{"compound": "gas-phase dissociation HfCpH2 → HfCpH + H", "method": "PBE0-D3(BJ)//ωB97X-D3(BJ)", "remark": "not checked against measurements; a ground state's spin is unsure; a structure keeps a stray imaginary mode", "energy required to break the bond at T = 0 K [eV]": 3.06}
{"compound": "Si(100)-(2×1) slab fully Cl-capped at the dimers, one Cl per dimer atom", "system": "etch step (*Si)2(*SiCl)Si• + Br2(g) → (*Si)2(*SiCl)SiBr + Br(g) (the dangling bond taking Br from Br2), surface area of 1.18 nm² per cell", "method": "HSE06-D3(BJ)//r2SCAN+rVV10 with a CCSD(T) cluster correction", "remark": "this method missed its lab check on barriers; no saddle was found; semilocal DFT tends to lower or remove radicals' barriers", "max_(i<j) (Ej − Ei) along the reaction path, including desorption [eV]": 0.14}
{"compound": "amorphous form of InGaZnO4", "system": "O atom (bonded to 2 In and 2 Ga; 2.61 Å from the defect) at an O vacancy holding one H (charge +1; as H on metal; the missing O was bonded to 1 In, 1 Ga and 1 Zn; nearest metals Ga at 2.0 Å, In at 2.3 Å, Zn at 2.5 Å, Ga at 2.8 Å and Ga at 3.2 Å)", "method": "DFT-r2SCAN", "remark": "not checked against measurements; a learned potential made the glass; without the cell's charged background, about 0.2 eV higher per unit of positive charge; with the core hole its sign may differ", "initial-state O 1s binding energy relative to the average for oxygen in the defect-free film [eV]": 0.65, "initial-state O 1s core-level binding energy shift relative to the same atom in the defect-free structure [eV]": 0.02}
{"compound": "gaseous Ru(N(CH3)2)Cl3", "method": "r2SCAN-D4//ωB97X-D3(BJ)", "spin-splitting energy E(S = 1) − E(S = 0) [kJ/mol]": 16.3}
{"compound": "Zn monomer on the bare TiN(111) surface with Ti termination", "method": "transition-state theory on r2SCAN+rVV10 with rev-vdW-DF2's prefactor", "remark": "this method missed its lab check on barriers; the program warned about an electronic state; the slab's magnetism may be an artefact; only a scale, as the barrier is under 3 kT", "jump rate per path along the easiest diffusion direction at 250 °C [s⁻¹]": 1.5e+11, "jump rate per path along the easiest diffusion direction at 400 °C [s⁻¹]": 2.7e+11}
{"compound": "a-In–Ga–Zn–O with cation ratio In:Ga:Zn = 4:1:1", "system": "19 non-hydroxyl O atoms (those within 4 Å of the defect) at an O vacancy holding two H (charge +2; as one H on metal and a hydroxyl; the missing O was bonded to 3 In and 1 Zn; nearest metals Zn at 1.9 Å, In at 2.1 Å, In at 2.2 Å, In at 2.4 Å and In at 3.6 Å)", "method": "DFT-r2SCAN", "remark": "not checked against measurements; a learned potential made the glass; without the cell's charged background, about 0.2 eV higher per unit of positive charge", "mean O 1s binding energy shift in the initial-state approximation, relative to the same atoms without the defect [eV]": 0.19}
{"compound": "zinc blende GaN with Ca on 12.5% of the cation sites and Ti on 12.5% of the cation sites", "system": "stress-free, one quasi-random Ga36Ca6Ti6N48 cell", "method": "r2SCAN+rVV10", "crystal volume per cation-sublattice site [Å3]": 24.20}
{"compound": "alpha-quartz silicon(IV) oxide", "system": "Zr-on-Si substitution paired with interstitial H, charge 0, spin 1/2, about C1 symmetry, nucleus: H with 1 O at 0.98 Å, part of the defect, 2.86 Å from the atom with the most spin", "method": "DD-PBE0 on HSE06 geometries", "remark": "this charge is never the stable one", "¹H Fermi contact coupling [MHz]": 55.1, "¹H dipolar hyperfine coupling T (A∥ = a_iso + 2T) [MHz]": 2.29, "site spin magnetisation (Voronoi-cell integration) [electrons]": 0.021}